Within r²SCAN + Landauer transport, MoSi2 (C11b structure) with Si replaced by Mn at the (112)[1-10] STGB (solute concentration per unit boundary area: 1.22 nm⁻²) (remark: this method missed its lab check on pure metals' clean boundaries; the functionals differ widely on the added resistance; what a magnetic solute adds depends strongly on the functional; the functionals differ on the solute's moment; may not be converged; sensitive to the cell, as the crystal has few channels) is found to have a change in specific resistance relative to the clean grain boundary of 10.6 fΩ m², an ASR (area-specific resistance) of 25.5 fΩ m², a mean reflection coefficient for electrons of 76.8 % and a G/A (Landauer) of 0.03014 ×10¹⁵ S/m².
Within RPBE-D3//r²SCAN+rVV10, AlCl3 on clean InAs(110) (not dissociated, surface concentration 0.64E14 cm-2) (remark: the same calculation in r2SCAN+rVV10 missed its lab check; counts from the monomer, though the vapour can be largely dimers) is found to have a ΔE_ads (negative means binding) of -1.81 eV.
wurtzite AlN alloyed with Li and Hf at 8.33% and 16.7% of the cation sites, respectively (fully relaxed, single Al36Hf8Li4N48 SQS) was studied in r²SCAN+rVV10 (remark: not checked against measurements), where its a lattice parameter equals 3.208 angstrom and its c-axis lattice constant equals 4.992 angstrom.
Within r²SCAN+rVV10, hydroxylated anatase TiO2(001) (4.7 terminal OH per nm²) with adsorbed AlCl3 (not dissociated, surface concentration 0.78E14 cm-2) (remark: the real surface's reconstruction is left out) is found to have a Bader charge on the adsorbate (net, positive for electron loss) of 0.05 e and an adsorption-induced vacuum level shift of 0.75 eV.
the aqueous cleavage of the Zr-O bond of Zr(OH)2F-OZr(OH)3 (a cluster model of ZrO2) by HCl (3 further explicit waters, etchant at 1 mol/L, its parts already together, a path on which the metal first binds the new group) was studied in LC-ωPBE-D3(BJ)/SMD//B3LYP-D4 (remark: this method missed its lab check; the change with temperature is unreliable; the metal has fewer neighbors than in many solids, so may react far more easily than its film; the metal may hold too few waters; ωB97M-V's barriers on metals are below measured ones; forms with a further bridge, which can be much lower, were left out), where its log10 of the Eyring rate constant per bond (s⁻¹) at 80 °C and 1 M preassociated etchant equals 5.0.
Within r2SCAN, a freestanding 1.15-nm-thick (111)-oriented thin film of aluminum (Al) [Fm-3m, no. 225] (slab of 5 atomic layers, ordered O adlayer (7.3 atoms/nm²) on the top surface) is found to have a relaxed interlayer spacing d_1,2 (layers numbered from the top) of 2.373 angstrom, a relaxed interlayer spacing d_2,3 (layers numbered from the top) of 2.303 angstrom and a relaxed interlayer spacing d_3,4 (layers numbered from the top) of 2.324 angstrom.
A Zn atom (bonded to 4 O at 1.94 to 2.02 Å) in amorphous In-Zn oxide (In:Zn = 1:3) (defect-free, quenched sample 2) was studied in r²SCAN with semicore states (remark: such values missed their lab check; a learned potential made the glass), where its QCC C_Q for Zn-67 equals 14.9 MHz.
Within HSE06 on r²SCAN geometries, an In atom (bonded to 5 O; to 6 O without the defect; 2.63 Å from the defect) at interstitial H (charge -1; as H on metal; nearest metals Zn at 1.6 Å, In at 2.3 Å, In at 2.6 Å, Ga at 3.4 Å and In at 3.6 Å) in amorphous indium gallium zinc oxide with an atomic ratio of In:Ga:Zn = 2:2:1 (remark: such values missed their lab check, which had only other elements; a learned potential made the glass; usually not the lowest form at this charge) is found to have a ¹¹⁵In quadrupolar coupling constant C_Q of 233 MHz.
Within HSE06, model 2 of an O vacancy with added 2 H near the a-SiO2/a-InGaZnO4 interface (1.2 Å into the a-InGaZnO4 from interface 1) (remark: one site in one model; the defect moves or rebonds away from this site; a nearby site is lower; a lower structure may be missing; the passivant doesn't stay bonded at the defect; binding against interstitial H probably comes from the glass's unlike sites, not an attraction; an unsure charge correction; not checked against measurements) is found to have a binding energy relative to 2 separated H interstitials 5.0 Å deep in amorphous InGaZnO4 (positive for binding), with the Fermi level at the a-InGaZnO4 midgap of 0.42 eV.
Within r2SCAN, Li2MgIn [Fm-3m] is found to have a unit-cell parameter a of 6.6768 angstrom.
the I-loss channel forming GeFI⁻ in DEA to gaseous GeFI2 was studied in PBE0-D3(BJ)//ωB97X-D3(BJ) (remark: not checked against measurements), where its thermochemical onset at 0 K equals -0.45 eV.
the gas-phase dissociation FeCp2⁻ → FeCp⁻ + Cp was studied in ωB97M-V//ωB97X-D3(BJ) (remark: not checked against measurements; the ion is at best metastable), where its reaction energy for dissociation at 0 K equals 3.38 eV.
Within r²SCAN ΔSCF, the vacancy–Ga complex (V_{Zn}–Ga_{Zn}) in wurtzite zinc oxide [P63mc, no. 186] (charge -1, atom: O with 3 Zn at 1.88 to 1.89 Å, 2.1 Å from the defect) (remark: such values missed their lab check) is found to have an O 1s core-level shift relative to the perfect crystal of -1.47 eV, an initial-state term of ΔEB(O 1s) (defective minus perfect crystal) of -1.52 eV and a final-state contribution to the O 1s core-level shift relative to the perfect crystal of 0.05 eV.
the gas-phase electron-impact dissociative ionization (AlF3)2 + e⁻ → AlF3⁺ + AlF3 + 2e⁻ was studied in CCSD(T)//ωB97X-D3(BJ) (remark: not checked against measurements), where its thermochemical onset at 0 K equals 16.71 eV.
anatase-phase TiO2 in which 1 La and 1 Ta replace Ti atoms in a cell of 16 formula units (minimum-energy configuration among those examined, symmetry C2, at zero applied stress) was studied in r²SCAN+rVV10 (remark: not checked against measurements), where its effective number of neighbours coordinating tantalum equals 5.8, its maximum atomic displacement of Ta relative to its ideal position equals 0.00 angstrom, its average bond length dav of La equals 2.341 angstrom, its length of the shortest bond to any lanthanum atom equals 2.324 angstrom, its effective number of neighbours coordinating lanthanum equals 6 and its maximum atomic displacement of La relative to its ideal position equals 0.06 angstrom.
Within transition-state theory on ωB97M-V//r²SCAN+rVV10, H2 adsorbed on amorphous SiO2 with 4.1 OH per nm², carrying the product of Ru(chd)(CO)3 → Ru(chd)(CO)2* + CO (10 Pa gas pressure, 1.45 nm² cell) (remark: not checked against measurements; one patch of a glass that a learned potential made; the precursor's own reaction is doubtful; the slab has a lower form) is found to have a log10 of the equilibrium fractional coverage by the intact molecule at 250 °C, ignoring reactions of -7.3.
An ordered monolayer of the phosphonic acid C10H6F17O3P (R-PO(OH)2 → RPO3H* + ½ H2, R = 1H,1H,2H,2H-perfluorodecyl) on bare Cu(111) substrate (grafting density 3.04 molecules/nm², 1 per simulation cell) was studied in rev-vdW-DF2, where its number of gauche torsions along the tails, Ng equals 0 per cell, its mean molecule–substrate bond count equals 3 per molecule and its mean d(O_mol–Cu_surf) equals 2.17 angstrom.
An O atom (bonded to H and C, and to Ru of the surface) of intact adsorbed iPrOH on adsorbate-free Ru(0001) (adsorption density 0.99 nm⁻²) was studied in r²SCAN ΔSCF on r²SCAN+rVV10 geometries (remark: not checked against measurements), where its core-level O 1s binding-energy shift (relative to O bonded to H and C in gaseous iPrOH, after adding the adsorbate-free surface's work function) equals -0.65 eV, its initial-state part of the O 1s shift (relative to O bonded to H and C in gaseous iPrOH, after adding the adsorbate-free surface's work function) equals 2.57 eV and its final-state (screening) part of the O 1s shift (relative to O bonded to H and C in gaseous iPrOH, after adding the adsorbate-free surface's work function) equals -3.22 eV.
Within HSE06, near-interface W_In plus H in an a-Al2O3/a-In3GaZn2O8 stack (2.5 Å into the a-In3GaZn2O8 from interface 1) (remark: one site in one model; includes a wider rearrangement of the stack; not checked against measurements) is found to have an energy gain on capture of a free H atom (positive if bound) without change of the charge state +2 of 2.92 eV.
A Fe-for-Sn substitution (Fe_{Sn}) in tetragonal rutile tin dioxide (charge 0, spin 2, about D2h symmetry, nucleus: O with 3 Sn at 2.05 to 2.07 Å, 3.79 Å from the atom with the most spin, mean of 4 alike) was studied in HSE06, where its ¹⁷O hyperfine coupling (Axx + Ayy + Azz)/3 equals -0.80 MHz, its ¹⁷O axial hyperfine parameter b with A∥ = a + 2b equals -0.30 MHz, its CQ(¹⁷O) equals 6.56 MHz, its EFG asymmetry parameter η equals 0.20, its Voronoi spin population of the atom equals 0.005 electrons and its p-projected spin magnetization within the atom's PAW sphere equals 0.004 electrons.
A Zn atom (neighbours O at 1.93, 1.93, 1.95 and 2.15 Å; nearest metal Zn at 3.02 Å) in a-GaZnO (Ga:Zn = 2:1) (undefected host, quenched structure no. 2) was studied in LAK ΔSCF on r²SCAN geometries (remark: not checked against measurements; a learned potential made the glass), where its Zn 2p core-level shift (CLS) from the mean Zn binding energy in the pristine film equals -0.18 eV.
a free-standing (011) film of 3 cation layers cut from non-polar orthorhombic (Pbcn) Hf0.5Zr0.5O2 (indexed on a 4.9 × 5.7 × 5.2 Å cell, Hf and Zr in alternate planes, bare) was studied in HSE06 on r²SCAN+rVV10 geometries (remark: not checked against measurements; it may have no barrier to the lower form; only metastable), where its surface energy σ (mean of both faces) equals 1.7 J/m^2, its excess energy over the monoclinic bulk crystal (space group P21/c) equals 1457.0 meV per cation and its absolute electrostatic potential energy difference between the vacuum regions on either side of the slab equals 0.45 eV.
A vacancy of Ga next to interstitial H in wurtzite GaN [P63mc] (net spin 2 μB at charge 0 and 1 μB at charge -1) was studied in HISS (remark: the spin is unsure; this method missed its lab check), where its acceptor ionization energy (0/-) equals 1.75 eV and its (0/-) thermodynamic transition level below the conduction band edge equals 2.31 eV.
Ta on Al's site in AlSb [F-43m] was studied in r²SCAN+rVV10, where its nearest-neighbour Ta–Sb distance, charge state +2 equals 2.70 angstrom, its Δr(Ta) from the lattice site, q = +2 equals 0.10 angstrom, its nearest-neighbour Ta–Sb distance, charge state +1 equals 2.72 angstrom, its Δr(Ta) from the lattice site, q = +1 equals 0.10 angstrom, its nearest-neighbour Ta–Sb distance, charge state 0 equals 2.73 angstrom and its Δr(Ta) from the lattice site, q = 0 equals 0.05 angstrom.